First-principles data

When the reaction Ru(chd)(CO)2* + H2 → Ru(chd)(CO)(H2)* + CO on amorphous Al2O3 at an OH density of 7.2 per nm² with adsorbed Ru(chd)(CO)2*, formed by loss of CO from Ru(chd)(CO)3 (1.11 nm² surface unit cell, gas-phase pressure of 10 Pa) is calculated with transition-state theory on HSE06-D3(BJ)//r2SCAN+rVV10 (remark: not checked against measurements; one patch of a glass that a learned potential made; the ligand could probably leave far faster unaided; the slab has a lower form), the log10 of the site-normalised net rate (s⁻¹) at 150 °C, parallel reactions not considered is -15.9, the log10 of the site-normalised net rate (s⁻¹) at 250 °C, parallel reactions not considered is -11.9, the log10 of the site-normalised net rate (s⁻¹) at 350 °C, parallel reactions not considered is -9.1 and the log10 of the site-normalised net rate (s⁻¹) at 450 °C, parallel reactions not considered is -7.1.
When the reaction Ru(chd)(CO)2* + H2 → Ru(chd)(CO)(H2)* + CO on amorphous HfO2 at an OH density of 6.7 per nm² with adsorbed Ru(chd)(CO)2*, formed by loss of CO from Ru(chd)(CO)3 (lateral cell area: 1.19 nm²) is calculated with optB88-vdW//r2SCAN+rVV10 (remark: not checked against measurements; one patch of a glass that a learned potential made), the ΔE‡ (from the adsorbed state) is 1.49 eV, the apparent activation energy relative to the separated reactants is 1.36 eV, the E(adsorbed products) − E(separated reactants) is 1.37 eV, the ΔE_rxn (separated reactants → separated products) is 1.65 eV and the E_des of the gaseous product is 0.28 eV.
When the reaction C4H4N* + H2 → pyrrole + H* at a full inhibitor layer of pyrrole (bound by pyrrole → C4H4N* + ½ H2; 3.9 per nm²) on bare TiN(100) slab (1.78 nm² surface unit cell, gas-phase pressure of 10 Pa) is calculated with transition-state theory on rev-vdW-DF2//r2SCAN+rVV10 (remark: r2SCAN+rVV10 missed its lab check on layers' densities and losses; a lower path may exist; includes a rearrangement of the surface), the log10 of the site-normalised net rate (s⁻¹) at 150 °C, parallel reactions not considered is -7.9, the log10 of the site-normalised net rate (s⁻¹) at 250 °C, parallel reactions not considered is -5.9, the log10 of the site-normalised net rate (s⁻¹) at 350 °C, parallel reactions not considered is -4.6 and the log10 of the site-normalised net rate (s⁻¹) at 450 °C, parallel reactions not considered is -3.6.
We ran r2SCAN+rVV10 on H2 adsorbed on amorphous SiO2 with 4.1 OH per nm², carrying the product of O-H* + Ru(acac)2(CO)2 → O-Ru(acac)(CO)2* + Hacac (lateral cell area: 1.45 nm²) (remark: one patch of a glass that a learned potential made; the precursor's own reaction is doubtful; the slab has a lower form) and found that its adsorption-induced dipole moment per cell, positive if its positive end points away from the surface is 0.43 e Å, its vibrational zero-point term in the adsorption energy is 0.18 eV and its harmonic adsorption entropy at 250 °C and 1 bar is -124 J/(mol K).
We ran rev-vdW-DF2//r2SCAN+rVV10 on the reaction Ta(NtBu)(NMe2)3 → C10H26N4Ta* + H* (by C-H scission; Ta(NtBu)(NMe2)3 = (tert-butylimido)tris(dimethylamido)tantalum) at a full inhibitor layer of aniline (bound by aniline → C6H6N* + ½ H2; 2.6 per nm²) on clean Mo(110) surface (lateral cell area: 1.54 nm²) (remark: not checked against measurements; other bonds change too) and found that its E(adsorbed products) − E(separated reactants) is -0.71 eV.
When the reaction MoO2(acac)2 → C10H13MoO6* + H* (by C-H scission; MoO2(acac)2 = bis(acetylacetonato)dioxomolybdenum) at a full inhibitor layer of (dimethylamino)trimethylsilane (bound by SiMe3(NMe2) → SiC5H14N* + ½ H2; 2.0 per nm²), less one molecule per cell, on clean W(110) surface (1.48 nm² surface unit cell, gas-phase pressure of 10 Pa) is calculated with transition-state theory on rev-vdW-DF2//r2SCAN+rVV10 (remark: not checked against measurements; with estimated vibrations), the log10 of the site-normalised net rate (s⁻¹) at 150 °C, parallel reactions not considered is 4.2, the log10 of the site-normalised net rate (s⁻¹) at 250 °C, parallel reactions not considered is 4.1 and the log10 of the site-normalised net rate (s⁻¹) at 350 °C, parallel reactions not considered is 4.1.
When the reaction C6H9* + H2 → BuCCH + H* at a full inhibitor layer of 1-hexyne (bound by BuCCH → C6H9* + ½ H2; 6.1 per nm²) on clean Cu(111) surface (lateral cell area: 1.48 nm²) is calculated with rev-vdW-DF2//r2SCAN+rVV10 (remark: r2SCAN+rVV10 missed its lab check on layers' densities and losses), the E(adsorbed products) − E(separated reactants) is -0.24 eV, the ΔE_rxn (separated reactants → separated products) is 1.22 eV, the overall reaction energy, separated reactants to separated products (annealed surface) is 0.98 eV and the E_des of the gaseous product is 1.46 eV.
We ran r2SCAN+rVV10 on the reaction Ru(EtCp)2 → C14H17Ru* + H* (by C-H scission; Ru(EtCp)2 = bis(ethylcyclopentadienyl)ruthenium) at a full inhibitor layer of aniline (bound by aniline → C6H6N* + ½ H2; 3.3 per nm²), less one molecule per cell, on clean Ru(10-10) surface (lateral cell area: 0.92 nm²) (remark: r2SCAN+rVV10's magnetism here may be an artefact) and found that its reacting C···H separation at the transition state is 1.51 angstrom, its reacting H···Ru separation at the transition state is 1.64 angstrom and its reacting C···Ru separation at the transition state is 2.45 angstrom.